Calculated properties

r²SCAN predicts that S on Si's site next to interstitial O in diamond cubic Si (Fd-3m) (charge +2, Cs symmetry, local vibrational mode: the highest of 2, an asymmetric Si-O-Si stretch) has an isotope shift of the harmonic wavenumber (¹⁸O in place of ¹⁶O at the defect's O) of -49.8 cm-1 and an isotope shift of the harmonic wavenumber (³⁰Si in place of ²⁸Si at a Si 1.60 Å from the defect's O) of -5.3 cm-1. r²SCAN gives the vacancy–carbon complex (V_N–C_Si) in β-trisilicon tetranitride (charge +3, Cs symmetry, local vibrational mode: the highest of 2, mainly a stretch of N-C) an isotope shift of the harmonic wavenumber (¹³C in place of ¹²C at the defect's C) of -31.1 cm-1 and an isotope shift of the harmonic wavenumber (¹⁵N in place of ¹⁴N at an N 1.38 Å from the defect's C) of -9.1 cm-1. r²SCAN gives the oxygen–silicon complex (O_i–Si_C) in 4H-carborundum (No. 186) (4H polytype, charge +2, C1 symmetry, local vibrational mode: the highest of 5, mostly of atoms other than the defect's O and Si, in a phonon gap) (remark: its lab check passed, but had no case like this) an isotope shift of the harmonic wavenumber (³⁰Si in place of ²⁸Si at the defect's Si) of -1.4 cm-1 and an isotope shift of the harmonic wavenumber (¹³C in place of ¹²C at a C 2.32 Å from the defect's Si) of -6.9 cm-1. r²SCAN predicts that interstitial Si in α-quartz SiO2 (P3221) (charge +2, C1 symmetry, local vibrational mode: the highest of 3 found about its light atoms, mostly of atoms other than the defect's Si, in a phonon gap) (remark: its lab check passed, but had no case like this; further local modes may be missing) has an isotope shift of the harmonic wavenumber (³⁰Si in place of ²⁸Si at the defect's Si) of -1.9 cm-1. r²SCAN gives the silicon–carbon complex (Si_Hf–C_O) in monoclinic hafnium(IV) oxide (charge +3, at a 3-fold site of O, C1 symmetry, local vibrational mode: the highest of 2, mainly a stretch of O-C) (remark: its lab check passed, but had no case like this) an isotope shift of the harmonic wavenumber (¹³C in place of ¹²C at the defect's C) of -30.8 cm-1, an isotope shift of the harmonic wavenumber (³⁰Si in place of ²⁸Si at the defect's Si) of -0.9 cm-1 and an isotope shift of the harmonic wavenumber (¹⁸O in place of ¹⁶O at an O 1.33 Å from the defect's C) of -21.7 cm-1. r²SCAN gives the hydrogen–beryllium complex (H_i–Be_Ga) in wurtzite gallium mononitride (charge 0, C3v symmetry, local vibrational mode: the 5th highest of 5, 2-fold degenerate, in a phonon gap) (remark: its lab check passed, but had no case like this) an isotope shift of the harmonic wavenumber (D in place of the defect's H) of -18.4 cm-1 and a harmonic H/D wavenumber ratio (D in place of the defect's H) of 1.044. r²SCAN predicts that B on Mg's site next to Na on Mg's site in MgO (Fm-3m) (charge 0, Cs symmetry, local vibrational mode: the 2nd highest of 4) (remark: its lab check passed, but had no case like this) has an isotope shift of the harmonic wavenumber (¹⁰B in place of ¹¹B at the defect's B) of 39.2 cm-1.